DFT results

Crystal  Symmetry  Functional  Calculated direct bandgap E_g,dir (G0W0 with SOC) [eV]  Calculated G0W0+SOC direct–fundamental gap difference [eV]
Al1 Ge1 Re1  I4mm  G0W0@r²SCAN (with r²SCAN's spin-orbit coupling added)  0.55  0.36
Al1 Lu1 O3  Pnma  G0W0@r²SCAN (with r²SCAN's spin-orbit coupling added)  8.70  0.00
GaAl2N3  Cm  G0W0@r²SCAN (with r²SCAN's spin-orbit coupling added)  5.26  0.00
Ba3 Hf2 O7  I4/mmm  G0W0@r²SCAN (with r²SCAN's spin-orbit coupling added)  5.74  0.09
wurtzite-derived Zn2PN3  -  G0W0@r²SCAN (with r²SCAN's spin-orbit coupling added)  5.23  0.82
Ag3 Hg2 In3 Te8  P-4  G0W0@r²SCAN (with r²SCAN's spin-orbit coupling added)  0.33  0.00
chalcopyrite-type BeSiP2  -  G0W0@r²SCAN  2.10  0.00
Li2 Se3 Sn2  C2/c  G0W0@r²SCAN (with r²SCAN's spin-orbit coupling added)  1.79  0.63
Mg1 Si1 Sr1  Pnma  G0W0@r²SCAN (with r²SCAN's spin-orbit coupling added)  0.47  0.03
N2 O11 Zr7  P1  G0W0@r²SCAN (with r²SCAN's spin-orbit coupling added)  4.90  0.04
Ca5(PO4)3F  P63/m  G0W0@r²SCAN  8.97  0.05
Bi2 Ca3 Te6  R-3m  G0W0@r²SCAN (with r²SCAN's spin-orbit coupling added)  0.79  0.00